DFT results

formula & case & theory & Se–N distance [Å] & Se–O distance [Å] & N–Se–O angle [°] \\
\hline
gaseous Se(NEt2)(OH)⁻ & doublet, anion of: (diethylamido)(hydroxo)selenium & ωB97X-D3(BJ) & 1.991 & 2.094 & 150 \\